Relaxed structures from a DFT study of these cases:
- W on Ga's site with added H near the interface of amorphous Al2O3 on β-Ga2O3(-201)
- W on Ga's site near the interface of amorphous Al2O3 on β-Ga2O3(-201)

They can include metastable forms and reference structures, such as a clean host or a free molecule. Learned potentials proposed many of the starting structures, and made any amorphous part.

A periodic cell (Al48Ga59HO162W, charge +2), relaxed in r2SCAN:
271
Lattice="10.5862 0 0 0.3246 10.5813 0 0 0 25.3893" pbc="T T T"
Al 0.468 9.929 0.019
Ga 5.982 8.682 0.128
Ga 3.685 6.661 0.2
Ga 9.886 2.251 0.35
Ga 7.83 0.145 0.418
Ga 1.696 4.233 0.447
O 3.384 4.862 0.81
O 5.454 6.945 0.776
O 7.612 9.078 1.039
O 0.988 2.671 1.089
O 0.409 5.519 1.065
O 8.403 6.14 1.141
O 4.771 9.951 1.095
O 9.594 0.468 1.176
O 3.887 1.911 1.231
O 6.211 4.022 1.155
O 6.66 1.436 1.26
O 2.619 7.693 1.268
O 10.496 8.491 1.294
O 1.856 10.43 1.299
O 8.814 3.383 1.395
Ga 6.465 5.881 2.002
Ga 4.351 3.762 2.068
Ga 3.222 9.275 2.144
Ga 2.089 1.598 2.22
Ga 1.048 7.182 2.217
Ga 8.703 8.018 2.172
Ga 5.08 0.79 2.404
Ga 7.279 2.895 2.473
Ga 9.391 4.944 2.451
Ga 10.851 10.111 2.615
O 4.952 5.304 3.116
O 7.134 7.352 3.147
O 2.776 3.209 3.151
O 9.905 6.713 3.242
O 3.329 0.382 3.285
O 5.517 2.518 3.323
O 7.68 4.635 3.342
O 2.075 6.036 3.416
O 4.292 8.194 3.409
O 1.502 8.831 3.385
O 0.643 1.069 3.487
O 9.277 9.437 3.455
O 6.463 10.258 3.507
O 8.333 1.766 3.596
O 10.523 3.932 3.56
Ga 3.792 6.495 3.916
Ga 1.666 4.357 4.038
Ga 5.999 8.533 3.985
Ga 7.808 0.096 4.136
Ga 10.021 2.263 4.126
Ga 3.209 0.519 5.131
Ga 9.768 6.883 5.102
Ga 5.403 2.632 5.17
Ga 7.582 4.761 5.181
Ga 1.393 8.959 5.211
O 4.9 0.957 5.729
O 9.275 5.217 5.728
O 0.855 7.293 5.737
O 7.088 3.084 5.753
O 3.683 6.601 5.835
O 3.069 9.441 5.753
O 2.078 1.714 5.944
O 4.244 3.825 5.913
O 1.503 4.486 5.91
O 6.431 5.958 5.92
O 8.63 8.053 5.94
O 5.876 8.71 5.881
O 7.701 0.259 5.985
O 9.884 2.391 5.983
O 10.816 10.162 5.982
Ga 2.7 3.239 6.926
Ga 4.878 5.366 6.881
Ga 1.917 6.225 6.899
Ga 7.075 7.484 6.918
Ga 4.123 8.344 6.888
Ga 0.517 1.144 6.951
Ga 8.123 2.025 6.995
Ga 10.306 4.145 6.958
Ga 9.245 9.593 6.957
Ga 6.27 10.476 6.955
O 3.127 5.005 7.918
O 5.296 7.121 7.931
O 2.569 7.754 7.946
O 9.334 0.776 7.994
O 6.572 1.429 8.011
O 0.935 2.905 7.973
O 8.757 3.565 8.015
O 0.374 5.657 7.995
O 7.475 9.226 7.975
O 4.736 9.87 7.993
O 1.558 0.095 8.206
O 3.728 2.2 8.219
O 5.904 4.317 8.191
O 8.08 6.431 8.213
O 10.278 8.536 8.219
Ga 3.263 0.504 8.745
Ga 9.786 6.848 8.747
Ga 1.409 8.973 8.655
Ga 5.426 2.638 8.761
Ga 7.59 4.755 8.774
Ga 3.008 5.089 9.743
Ga 9.216 0.901 9.838
Ga 0.785 3.034 9.814
Ga 5.215 7.26 9.762
Ga 7.372 9.378 9.82
O 4.701 5.57 10.331
O 0.322 1.353 10.406
O 2.479 3.472 10.4
O 6.852 7.716 10.423
O 9.066 9.796 10.408
O 1.776 6.304 10.52
O 1.414 9.071 10.548
O 5.901 0.007 10.608
O 3.135 0.627 10.636
O 8.066 2.102 10.632
O 5.304 2.77 10.645
O 10.203 4.208 10.624
O 9.63 6.987 10.628
O 4.051 8.488 10.623
O 7.467 4.894 10.662
H 3.576 6.649 11.271
Ga 1.373 0.301 11.613
Ga 6.522 1.534 11.642
Ga 3.547 2.424 11.635
Ga 4.712 10.06 11.648
Ga 8.665 3.631 11.658
Ga 5.72 4.522 11.657
Ga 10.757 5.724 11.657
Ga 7.862 6.636 11.68
W 2.483 7.764 11.664
Ga 10.039 8.713 11.67
O 0.785 7.452 12.511
O 2.012 1.812 12.639
O 4.125 4.015 12.609
O 10.734 10.247 12.582
O 4.737 1.168 12.709
O 6.936 3.296 12.717
O 6.26 6.093 12.667
O 8.524 8.151 12.684
O 2.861 9.526 12.705
O 7.56 0.435 12.832
O 1.315 4.704 12.812
O 9.098 5.416 12.756
O 5.692 8.924 12.841
O 9.744 2.569 12.859
O 3.373 6.972 13.235
Ga 9.265 0.872 13.361
Ga 0.852 3.018 13.37
Ga 7.387 9.359 13.441
Ga 2.971 5.126 13.488
Ga 5.204 7.305 13.546
Al 4.659 1.167 14.522
Al 6.886 3.364 14.519
Al 2.727 9.672 14.539
Al 9.116 5.526 14.575
O 6.288 1.745 14.949
O 4.415 10.118 14.947
O 8.539 3.885 15.041
O 1.26 0.307 15.103
O 9.084 0.996 15.196
O 0.861 3.074 15.245
O 5.661 4.511 15.192
O 0.184 5.864 15.158
O 3.538 2.288 15.338
O 2.887 4.988 15.269
O 7.976 6.672 15.319
O 7.252 9.498 15.279
O 5.327 7.376 15.373
O 2.206 8.28 15.452
O 9.962 8.732 15.617
Al 0.642 7.495 15.658
Al 6.411 6.04 15.923
Al 1.873 1.715 16.002
Al 7.245 0.708 16.146
Al 4.087 3.856 16.095
Al 9.523 2.736 16.241
Al 1.263 4.703 16.243
Al 5.506 9.089 16.228
Al 10.467 10.404 16.259
Al 8.355 8.346 16.478
O 5.612 0.217 17.027
O 7.883 2.314 17.019
O 0.076 1.475 17.098
O 10.369 4.122 17.2
O 1.218 6.993 17.306
O 8.666 10.278 17.281
O 2.572 4.117 17.416
O 6.836 5.245 17.422
O 6.707 8.151 17.385
Al 2.362 8.443 17.446
O 3.994 9.156 17.379
O 1.033 9.653 17.517
O 2.591 1.133 17.571
O 5.036 3.493 17.665
O 9.164 7.17 17.735
Al 4.098 0.255 17.949
Al 6.911 3.396 18.11
Al 1.037 0.616 18.343
Al 8.098 5.908 18.409
Al 3.744 4.109 18.718
Al 10.695 7.364 18.709
Al 7.778 0.537 18.878
Al 10.161 4.085 18.94
O 8.404 4.237 19.004
O 6.607 1.909 19.175
Al 6.627 8.286 19.162
O 2.252 8.022 19.394
O 4.137 5.565 19.632
O 10.667 5.733 19.564
O 4.373 0.476 19.694
O 0.464 2.86 19.839
O 7.442 6.8 19.765
O 4.955 8.352 19.757
O 7.56 9.632 19.751
O 9.163 0.701 19.892
O 10.327 8.589 19.919
O 1.181 0.222 19.984
O 3.466 2.945 20.01
Al 3.643 7.194 20.107
Al 5.206 2.084 20.308
Al 1.926 3.065 20.838
Al 1.244 9.16 20.833
Al 4.42 9.731 20.807
Al 10.521 1.285 20.947
Al 9.061 9.607 20.908
O 5.808 3.731 20.959
Al 5.011 5.296 21.341
Al 0.312 5.808 21.322
Al 7.966 6.487 21.437
O 1.644 4.651 21.675
O 2.908 9.41 21.745
O 9.231 5.232 21.842
O 4.074 6.858 21.788
O 0.953 7.329 21.932
O 8.658 8.024 21.927
O 10.6 10.231 21.922
O 5.409 1.486 21.991
O 1.553 1.829 21.975
O 6.385 6.23 22.104
O 5.528 9.332 22.111
O 9.488 2.209 22.241
O 8.148 10.551 22.323
Al 6.165 0.076 22.763
Al 5.609 3.145 22.779
O 4.276 4.399 22.756
Al 5.477 7.644 22.838
Al 8.89 3.732 22.913
Al 9.252 0.653 23.241
Al 2.64 4.75 23.177
O 7.194 3.71 23.496
Al 3.111 9.409 23.549
Al 1.742 1.716 23.697
Al 0.999 7.378 23.686
Al 8.633 8.288 23.683
O 6.923 7.967 23.99
O 3.066 0.527 24.09
O 2.064 3.401 24.161
O 2.193 6.137 24.193
O 9.89 7.037 24.203
O 4.262 8.149 24.182
O 1.528 8.956 24.235
O 0.238 1.022 24.361
O 5.277 2.422 24.416
O 9.769 4.147 24.405
O 9.416 9.724 24.404
O 6.216 10.502 24.515
O 8.265 1.669 24.671
Al 4.496 0.972 25.142
Al 6.828 2.883 25.152
Al 9.604 5.665 25.279

A periodic cell (Al48Ga59HO162W, charge -1, net moment 1 μB), relaxed in r2SCAN:
271
Lattice="10.5862 0 0 0.3246 10.5813 0 0 0 25.3893" pbc="T T T"
Al 0.465 9.93 0.027
Ga 5.972 8.68 0.125
Ga 3.684 6.652 0.218
Ga 9.88 2.248 0.345
Ga 7.83 0.144 0.414
Ga 1.694 4.228 0.45
O 3.387 4.849 0.802
O 5.454 6.937 0.768
O 7.614 9.071 1.019
O 0.987 2.659 1.071
O 6.205 4.018 1.146
O 0.407 5.512 1.055
O 8.394 6.131 1.143
O 4.768 9.952 1.086
O 9.593 0.467 1.168
O 6.656 1.436 1.244
O 3.884 1.906 1.225
O 2.609 7.695 1.262
O 10.493 8.493 1.292
O 1.851 10.427 1.299
O 8.802 3.386 1.377
Ga 6.46 5.878 2.012
Ga 4.346 3.757 2.078
Ga 2.082 1.595 2.225
Ga 1.044 7.184 2.237
Ga 8.695 8.02 2.178
Ga 3.215 9.271 2.16
Ga 5.068 0.789 2.416
Ga 7.272 2.894 2.477
Ga 9.38 4.946 2.469
Ga 10.845 10.109 2.625
O 2.763 3.208 3.138
O 4.942 5.305 3.111
O 7.125 7.356 3.136
O 9.898 6.714 3.242
O 3.319 0.379 3.285
O 5.506 2.521 3.318
O 7.665 4.634 3.338
O 2.079 6.024 3.404
O 4.294 8.181 3.394
O 1.496 8.829 3.392
O 9.263 9.442 3.442
O 0.633 1.072 3.477
O 10.526 3.919 3.54
O 6.464 10.248 3.487
O 8.336 1.755 3.572
Ga 3.79 6.49 3.951
Ga 5.992 8.528 4.008
Ga 10.014 2.26 4.145
Ga 1.663 4.354 4.06
Ga 7.797 0.097 4.152
Ga 3.193 0.526 5.149
Ga 9.75 6.883 5.122
Ga 5.376 2.652 5.184
Ga 7.552 4.77 5.193
Ga 1.38 8.956 5.236
O 4.898 0.96 5.701
O 7.083 3.072 5.722
O 9.261 5.201 5.701
O 0.85 7.279 5.722
O 3.067 9.433 5.736
O 3.663 6.61 5.85
O 4.213 3.846 5.913
O 1.484 4.484 5.918
O 6.402 5.972 5.915
O 8.605 8.06 5.935
O 5.865 8.719 5.885
O 7.689 0.262 5.989
O 2.058 1.719 5.954
O 9.869 2.388 5.989
O 10.793 10.166 5.976
Ga 4.85 5.383 6.925
Ga 1.894 6.231 6.938
Ga 7.053 7.488 6.945
Ga 4.102 8.355 6.924
Ga 0.504 1.137 6.981
Ga 8.1 2.03 7.007
Ga 2.677 3.256 6.964
Ga 10.282 4.141 6.968
Ga 9.231 9.588 6.981
Ga 6.255 10.486 6.962
O 5.284 7.132 7.946
O 2.534 7.775 7.948
O 9.317 0.777 8
O 6.547 1.439 8.007
O 0.917 2.901 7.987
O 8.735 3.567 8.011
O 3.097 5.024 7.96
O 0.33 5.658 7.969
O 7.459 9.233 7.983
O 4.716 9.899 7.966
O 5.921 4.291 8.137
O 1.541 0.07 8.218
O 3.716 2.197 8.209
O 8.081 6.427 8.213
O 10.262 8.521 8.221
Ga 1.38 8.958 8.745
Ga 3.243 0.505 8.765
Ga 5.401 2.651 8.78
Ga 7.574 4.761 8.791
Ga 9.783 6.84 8.8
Ga 9.192 0.923 9.85
Ga 0.781 3.057 9.839
Ga 2.945 5.196 9.829
Ga 5.172 7.265 9.809
Ga 7.34 9.381 9.839
O 4.75 5.509 10.24
O 0.3 1.372 10.416
O 2.472 3.51 10.412
O 6.847 7.709 10.426
O 9.027 9.825 10.425
O 1.584 6.32 10.46
O 4.059 8.56 10.532
O 5.878 0.024 10.617
O 3.114 0.676 10.634
O 8.031 2.117 10.637
O 10.172 4.216 10.627
O 1.248 9.096 10.611
O 5.286 2.782 10.656
O 7.459 4.898 10.671
O 9.6 7.004 10.673
H 3.529 6.553 11.365
Ga 1.357 0.306 11.617
Ga 3.52 2.45 11.65
Ga 4.671 10.037 11.626
Ga 6.484 1.549 11.651
Ga 8.64 3.65 11.659
Ga 5.688 4.546 11.656
Ga 0.184 5.731 11.663
Ga 7.863 6.653 11.699
W 2.495 7.773 11.688
Ga 10.054 8.745 11.654
O 4.11 4.029 12.638
O 10.718 10.281 12.633
O 4.729 1.2 12.726
O 1.987 1.831 12.651
O 6.913 3.312 12.74
O 6.275 6.093 12.677
O 8.52 8.181 12.693
O 2.905 9.624 12.681
O 1.299 4.716 12.847
O 9.091 5.416 12.783
O 0.659 7.512 12.798
O 7.522 0.469 12.856
O 9.708 2.596 12.851
O 5.679 8.93 12.851
Ga 9.232 0.906 13.352
Ga 0.822 3.031 13.39
O 3.408 6.967 13.382
Ga 7.366 9.374 13.426
Ga 2.963 5.18 13.504
Ga 5.189 7.296 13.535
Al 4.663 1.212 14.527
Al 6.874 3.387 14.533
Al 2.788 9.738 14.458
Al 9.132 5.497 14.602
Al 0.544 7.647 14.623
O 6.288 1.768 15.012
O 4.446 10.155 14.963
O 1.289 0.267 15.149
O 8.53 3.88 15.087
O 10.765 5.977 15.132
O 9.083 0.991 15.195
O 0.729 2.934 15.225
O 5.657 4.534 15.228
O 2.11 8.285 15.213
O 2.852 5.004 15.307
O 8.01 6.674 15.335
O 7.26 9.506 15.274
O 3.524 2.308 15.372
O 5.367 7.385 15.38
O 9.968 8.765 15.412
Al 6.438 6.058 15.946
Al 1.845 1.731 16.016
Al 7.305 0.684 16.122
Al 4.055 3.887 16.126
Al 9.634 2.739 16.213
Al 5.569 9.066 16.198
Al 10.497 10.365 16.181
Al 8.453 8.305 16.444
Al 1.35 5.152 16.468
Al 2.327 8.326 17.002
O 5.639 0.144 17.078
O 0.103 1.392 17.13
O 7.97 2.263 17.078
O 10.467 4.181 17.197
O 8.722 10.215 17.247
O 3.942 9.061 17.282
O 6.925 5.247 17.424
O 1.499 6.785 17.361
O 6.766 8.107 17.372
O 2.632 4.165 17.474
O 1.023 9.476 17.474
O 2.595 1.05 17.558
O 5.089 3.51 17.684
O 9.309 7.191 17.716
Al 4.083 0.155 17.926
Al 6.975 3.403 18.108
Al 1.065 0.447 18.3
Al 8.213 5.943 18.382
Al 3.809 4.114 18.746
Al 0.321 7.417 18.7
Al 7.801 0.542 18.825
Al 10.218 4.1 18.929
O 8.465 4.252 19.004
Al 6.636 8.279 19.137
O 6.629 1.912 19.182
O 10.705 5.743 19.565
O 2.11 7.911 19.622
O 4.366 0.447 19.674
O 4.18 5.565 19.667
O 7.487 6.809 19.738
O 4.928 8.342 19.719
O 7.552 9.642 19.723
O 9.16 0.692 19.883
O 0.473 2.869 19.862
O 10.301 8.584 19.929
O 1.177 0.172 19.966
O 3.493 2.936 20.023
Al 3.613 7.179 20.12
Al 5.217 2.065 20.287
Al 1.942 3.065 20.832
Al 4.415 9.715 20.802
Al 10.535 1.272 20.912
Al 1.234 9.102 20.856
Al 9.062 9.608 20.877
O 5.821 3.721 20.97
Al 5.035 5.299 21.346
Al 0.331 5.818 21.313
Al 7.992 6.497 21.41
O 1.669 4.657 21.675
O 9.244 5.237 21.838
O 4.093 6.862 21.803
O 2.919 9.424 21.771
O 8.649 8.035 21.935
O 10.604 10.238 21.921
O 5.4 1.473 21.978
O 1.574 1.819 21.963
O 0.91 7.326 21.997
O 6.411 6.237 22.084
O 5.557 9.315 22.079
O 9.501 2.209 22.23
O 8.15 10.561 22.308
Al 6.168 0.068 22.746
Al 5.614 3.133 22.769
O 4.294 4.405 22.766
Al 5.487 7.645 22.832
Al 8.896 3.731 22.896
Al 9.262 0.647 23.221
Al 2.654 4.754 23.179
O 7.2 3.702 23.489
Al 3.107 9.409 23.564
Al 1.744 1.714 23.688
Al 0.985 7.368 23.734
Al 8.631 8.28 23.688
O 6.921 7.959 23.991
O 3.064 0.529 24.098
O 2.068 3.4 24.152
O 2.201 6.135 24.203
O 9.872 7.031 24.233
O 4.274 8.163 24.181
O 1.527 8.952 24.253
O 0.241 1.019 24.352
O 5.282 2.413 24.406
O 9.768 4.142 24.393
O 9.417 9.721 24.394
O 6.21 10.495 24.495
O 8.267 1.662 24.66
Al 4.501 0.965 25.147
Al 6.831 2.877 25.154
Al 9.591 5.645 25.291

A periodic cell (Al48Ga59HO162W, charge +1, net moment 3 μB), relaxed in r2SCAN:
271
Lattice="10.5862 0 0 0.3246 10.5813 0 0 0 25.3893" pbc="T T T"
Al 0.462 9.932 0.02
Ga 5.974 8.686 0.125
Ga 3.675 6.665 0.203
Ga 7.823 0.149 0.419
Ga 9.877 2.252 0.35
Ga 1.687 4.237 0.45
O 3.377 4.865 0.807
O 5.447 6.947 0.77
O 7.606 9.079 1.032
O 0.98 2.673 1.084
O 0.4 5.523 1.062
O 8.393 6.141 1.14
O 4.763 9.956 1.093
O 9.587 0.472 1.174
O 3.879 1.915 1.231
O 6.201 4.027 1.158
O 6.653 1.44 1.261
O 2.608 7.7 1.266
O 10.488 8.494 1.291
O 1.848 10.434 1.298
O 8.8 3.387 1.389
Ga 6.454 5.885 2.006
Ga 4.341 3.766 2.072
Ga 2.08 1.603 2.223
Ga 1.039 7.19 2.225
Ga 8.693 8.023 2.174
Ga 3.212 9.28 2.151
Ga 5.071 0.794 2.411
Ga 7.27 2.898 2.48
Ga 9.38 4.948 2.456
Ga 10.842 10.116 2.617
O 2.765 3.216 3.147
O 4.939 5.312 3.115
O 7.122 7.357 3.142
O 9.893 6.717 3.24
O 3.319 0.388 3.285
O 5.507 2.524 3.327
O 7.669 4.637 3.344
O 2.069 6.034 3.407
O 4.288 8.193 3.4
O 1.49 8.836 3.387
O 9.263 9.445 3.447
O 0.632 1.076 3.48
O 6.459 10.257 3.501
O 8.327 1.768 3.599
O 10.518 3.929 3.551
Ga 3.781 6.501 3.927
Ga 1.657 4.361 4.048
Ga 5.989 8.535 3.995
Ga 7.799 0.099 4.149
Ga 10.014 2.265 4.142
Ga 3.197 0.527 5.138
Ga 9.751 6.886 5.108
Ga 5.39 2.637 5.181
Ga 7.568 4.765 5.19
Ga 1.374 8.968 5.223
O 4.897 0.954 5.713
O 9.269 5.211 5.71
O 0.847 7.29 5.713
O 3.061 9.44 5.728
O 7.073 3.09 5.761
O 3.665 6.608 5.837
O 2.06 1.721 5.939
O 4.233 3.832 5.923
O 1.5 4.489 5.913
O 6.411 5.957 5.922
O 8.607 8.064 5.921
O 5.862 8.706 5.882
O 7.689 0.263 5.992
O 9.873 2.394 5.992
O 10.791 10.176 5.969
Ga 2.684 3.241 6.941
Ga 4.857 5.376 6.894
Ga 1.894 6.244 6.911
Ga 7.064 7.488 6.923
Ga 4.093 8.358 6.896
Ga 0.509 1.139 6.973
Ga 8.115 2.024 7.009
Ga 10.29 4.146 6.969
Ga 9.235 9.589 6.973
Ga 6.26 10.483 6.968
O 3.12 5.024 7.934
O 5.269 7.118 7.934
O 2.533 7.782 7.937
O 9.326 0.775 8.005
O 6.552 1.451 8.001
O 0.926 2.909 7.98
O 8.727 3.575 8.006
O 0.355 5.66 7.975
O 7.463 9.228 7.981
O 4.722 9.879 7.972
O 1.558 0.077 8.193
O 3.73 2.19 8.192
O 8.074 6.416 8.178
O 10.268 8.515 8.192
O 5.84 4.371 8.27
Ga 1.376 8.975 8.735
Ga 3.252 0.502 8.762
Ga 5.407 2.651 8.773
Ga 7.569 4.762 8.786
Ga 9.772 6.839 8.769
Ga 2.873 5.134 9.743
Ga 5.185 7.394 9.739
Ga 0.79 3.044 9.839
Ga 7.384 9.365 9.847
Ga 9.227 0.887 9.864
O 0.319 1.375 10.419
O 2.51 3.461 10.372
O 6.859 7.685 10.393
O 9.056 9.798 10.437
O 4.548 5.733 10.534
O 1.733 6.287 10.531
O 3.145 0.671 10.624
O 5.336 2.78 10.646
O 10.22 4.224 10.632
O 9.576 6.954 10.611
O 4.081 8.552 10.581
O 1.209 9.203 10.579
O 6.228 10.579 10.61
O 8.082 2.095 10.653
O 7.446 4.854 10.66
H 4.194 6.11 11.407
Ga 1.351 0.315 11.645
Ga 6.535 1.497 11.64
Ga 3.555 2.398 11.624
Ga 8.714 3.635 11.663
Ga 0.225 5.782 11.686
Ga 7.897 6.622 11.663
W 2.392 7.906 11.671
Ga 10.062 8.718 11.728
Ga 4.686 10.032 11.655
Ga 5.812 4.426 11.754
O 2.018 1.833 12.646
O 4.181 3.924 12.631
O 0.623 7.452 12.626
O 4.77 1.161 12.707
O 6.355 6.033 12.684
O 8.49 8.15 12.673
O 2.913 9.682 12.715
O 10.722 10.285 12.657
O 6.982 3.249 12.758
O 1.335 4.681 12.826
O 9.098 5.373 12.755
O 3.653 6.671 12.815
O 7.548 0.438 12.868
O 9.748 2.581 12.893
O 5.692 8.91 12.864
Ga 9.246 0.893 13.384
Ga 0.858 3.02 13.39
Ga 7.379 9.349 13.442
Ga 3.002 5.077 13.459
Ga 5.25 7.258 13.508
Al 4.68 1.183 14.506
Al 2.763 9.712 14.507
Al 6.908 3.352 14.552
Al 9.12 5.506 14.559
O 6.3 1.743 14.995
O 4.446 10.146 14.979
O 1.281 0.304 15.14
O 8.549 3.874 15.084
O 0.184 5.831 15.144
O 9.092 1.004 15.226
O 5.681 4.51 15.201
O 3.557 2.296 15.343
O 0.873 3.067 15.27
O 2.906 5.004 15.256
O 8.002 6.666 15.327
O 5.336 7.366 15.348
O 7.272 9.492 15.289
O 2.259 8.269 15.37
Al 0.676 7.484 15.516
O 9.996 8.727 15.595
Al 6.431 6.049 15.925
Al 1.901 1.724 16.012
Al 4.101 3.871 16.086
Al 7.277 0.685 16.151
Al 1.273 4.728 16.242
Al 5.537 9.079 16.205
Al 10.504 10.393 16.239
Al 9.55 2.723 16.263
Al 8.395 8.333 16.47
O 5.661 0.183 17.074
O 0.099 1.454 17.123
O 7.915 2.283 17.075
O 10.387 4.118 17.214
O 1.246 6.972 17.215
Al 2.389 8.409 17.345
O 8.697 10.247 17.283
O 2.586 4.121 17.409
O 6.86 5.24 17.422
O 6.724 8.116 17.37
O 4.014 9.13 17.364
O 1.065 9.612 17.503
O 2.622 1.116 17.575
O 5.05 3.498 17.668
O 9.201 7.178 17.741
Al 4.123 0.228 17.944
Al 6.926 3.402 18.12
Al 1.073 0.572 18.327
Al 8.123 5.924 18.399
Al 3.752 4.103 18.712
Al 10.769 7.386 18.676
Al 7.774 0.548 18.853
Al 10.172 4.098 18.945
O 8.418 4.256 19.02
Al 6.626 8.286 19.141
O 6.604 1.921 19.194
O 2.219 7.968 19.364
O 4.143 5.558 19.632
O 10.703 5.745 19.551
O 4.37 0.472 19.696
O 4.947 8.349 19.746
O 7.549 9.637 19.737
O 7.442 6.806 19.755
O 9.143 0.7 19.9
O 0.453 2.873 19.862
O 10.329 8.59 19.911
O 1.171 0.218 19.979
O 3.464 2.947 20.012
Al 3.631 7.186 20.087
Al 5.201 2.084 20.311
Al 1.924 3.071 20.841
Al 1.226 9.161 20.837
Al 4.417 9.724 20.8
Al 10.511 1.292 20.932
Al 9.053 9.613 20.886
O 5.803 3.733 20.971
Al 5.007 5.301 21.338
Al 0.317 5.821 21.307
Al 7.966 6.493 21.422
O 1.646 4.659 21.679
O 2.901 9.407 21.735
O 9.235 5.242 21.833
O 4.07 6.864 21.776
O 0.949 7.34 21.935
O 8.654 8.03 21.919
O 10.594 10.237 21.92
O 5.4 1.49 21.997
O 1.554 1.83 21.974
O 6.385 6.236 22.097
O 5.521 9.335 22.109
O 9.482 2.213 22.242
O 8.141 10.549 22.324
Al 6.158 0.079 22.76
Al 5.605 3.151 22.782
O 4.276 4.412 22.766
Al 5.471 7.647 22.831
Al 8.887 3.74 22.907
Al 9.248 0.654 23.233
Al 2.637 4.756 23.18
O 7.192 3.716 23.499
Al 3.105 9.411 23.541
Al 1.736 1.719 23.696
Al 0.99 7.383 23.688
Al 8.626 8.297 23.673
O 6.916 7.972 23.985
O 3.062 0.529 24.087
O 2.06 3.405 24.162
O 2.185 6.143 24.194
O 9.881 7.043 24.201
O 4.255 8.151 24.176
O 1.523 8.961 24.233
O 0.232 1.026 24.359
O 5.274 2.427 24.419
O 9.763 4.155 24.401
O 9.412 9.728 24.402
O 6.208 10.505 24.512
O 8.258 1.67 24.67
Al 4.491 0.975 25.145
Al 6.826 2.888 25.157
Al 9.596 5.671 25.279
